First-principles data

Formula; Space group; Method; Remark; κ_L along the c axis at 300 K [W/(m K)]
Be2SrP2; P-3m1; r2SCAN; doubtful; 10.01